With PBEsol+DMFT at 600 K with a fixed double counting, paramagnetic, we obtain for TiTe in P63/mmc (double counting: fixed, kelvin: 600) a computed paramagnetic-phase band gap from dynamical mean-field theory of 0.0 eV, a m*/m_DFT from DMFT of 2.2, a coefficient of the T-linear electronic heat capacity per formula unit in DMFT of 14.7 mJ/(mol K²), a largest dynamically screened local magnetic moment along a single axis in the paramagnetic phase (DMFT) of 0.9 μB and a largest instantaneous local magnetic moment along one axis from DMFT of 1.89 μB.
With PBEsol+DMFT at 600 K, paramagnetic, we obtain for Pb2CrWO6 in I4mm (double counting: following, kelvin: 600) a computed paramagnetic-phase band gap from dynamical mean-field theory of 0.0 eV, a largest dynamically screened local magnetic moment along a single axis in the paramagnetic phase (DMFT) of 2.7 μB and a largest instantaneous local magnetic moment along one axis from DMFT of 2.91 μB.
With PBEsol+DMFT at 600 K with a fixed double counting, paramagnetic, we obtain for CaAcV2O6 in Imm2 (double counting: fixed, kelvin: 600) a computed paramagnetic-phase band gap from dynamical mean-field theory of 0.0 eV, a m*/m_DFT from DMFT of 2.3, a coefficient of the T-linear electronic heat capacity per formula unit in DMFT of 24.5 mJ/(mol K²), a largest dynamically screened local magnetic moment along a single axis in the paramagnetic phase (DMFT) of 0.9 μB and a largest instantaneous local magnetic moment along one axis from DMFT of 1.79 μB.
Calculations on Ni5ZnP in P4/mmm (double counting: fixed, kelvin: 600) with PBEsol+DMFT at 600 K with a fixed double counting, paramagnetic yield a computed paramagnetic-phase band gap from dynamical mean-field theory of 0.0 eV, a m*/m_DFT from DMFT of 1.4, a coefficient of the T-linear electronic heat capacity per formula unit in DMFT of 14.2 mJ/(mol K²), a largest dynamically screened local magnetic moment along a single axis in the paramagnetic phase (DMFT) of 0.2 μB and a largest instantaneous local magnetic moment along one axis from DMFT of 0.97 μB.
Calculations on NiVO3 in P-1 (u: 9.0, double counting: following, kelvin: 600) with PBEsol+DMFT at 600 K with U = 9 eV, paramagnetic yield a computed paramagnetic-phase band gap from dynamical mean-field theory of 0.4 eV, a largest dynamically screened local magnetic moment along a single axis in the paramagnetic phase (DMFT) of 1.9 μB and a largest instantaneous local magnetic moment along one axis from DMFT of 1.90 μB.
Calculations on GdCoC in P42/mmc (double counting: fixed, kelvin: 600) with PBEsol+DMFT at 600 K with a fixed double counting, paramagnetic yield a computed paramagnetic-phase band gap from dynamical mean-field theory of 0.0 eV, a m*/m_DFT from DMFT of 2.4, a coefficient of the T-linear electronic heat capacity per formula unit in DMFT of 22.0 mJ/(mol K²), a largest dynamically screened local magnetic moment along a single axis in the paramagnetic phase (DMFT) of 0.7 μB and a largest instantaneous local magnetic moment along one axis from DMFT of 1.55 μB.
With PBEsol+DMFT at 600 K, paramagnetic, we obtain for Ba2La2Co4O11 in Cmmm (double counting: following, kelvin: 600) a computed paramagnetic-phase band gap from dynamical mean-field theory of 0.0 eV, a largest dynamically screened local magnetic moment along a single axis in the paramagnetic phase (DMFT) of 4.4 μB and a largest instantaneous local magnetic moment along one axis from DMFT of 4.46 μB.
Calculations on La2Co7 in R-3m (u: 6.6, double counting: fixed, kelvin: 600) with PBEsol+DMFT at 600 K with U = 6.6 eV and a fixed double counting, paramagnetic yield a computed paramagnetic-phase band gap from dynamical mean-field theory of 0.0 eV, a m*/m_DFT from DMFT of 2.0, a coefficient of the T-linear electronic heat capacity per formula unit in DMFT of 89.6 mJ/(mol K²), a largest dynamically screened local magnetic moment along a single axis in the paramagnetic phase (DMFT) of 0.8 μB and a largest instantaneous local magnetic moment along one axis from DMFT of 1.59 μB.
With PBEsol+DMFT at 600 K with J = 0.88 eV, paramagnetic, we obtain for Na2RuTaO6 in P21/c (j: 0.88, double counting: following, kelvin: 600) a computed paramagnetic-phase band gap from dynamical mean-field theory of 0.8 eV, a largest dynamically screened local magnetic moment along a single axis in the paramagnetic phase (DMFT) of 2.4 μB and a largest instantaneous local magnetic moment along one axis from DMFT of 2.70 μB.
Calculations on Ti2Fe3Al in P63/mmc (double counting: fixed, kelvin: 600) with PBEsol+DMFT at 600 K with a fixed double counting, paramagnetic yield a computed paramagnetic-phase band gap from dynamical mean-field theory of 0.0 eV, a m*/m_DFT from DMFT of 2.4, a coefficient of the T-linear electronic heat capacity per formula unit in DMFT of 99.9 mJ/(mol K²), a largest dynamically screened local magnetic moment along a single axis in the paramagnetic phase (DMFT) of 1.0 μB and a largest instantaneous local magnetic moment along one axis from DMFT of 1.99 μB.
With PBEsol+DMFT at 600 K with a fixed double counting, paramagnetic, we obtain for Ta3Fe5B2 in P4/mbm (double counting: fixed, kelvin: 600) a computed paramagnetic-phase band gap from dynamical mean-field theory of 0.0 eV, a m*/m_DFT from DMFT of 1.4, a coefficient of the T-linear electronic heat capacity per formula unit in DMFT of 16.9 mJ/(mol K²), a largest dynamically screened local magnetic moment along a single axis in the paramagnetic phase (DMFT) of 0.2 μB and a largest instantaneous local magnetic moment along one axis from DMFT of 1.70 μB.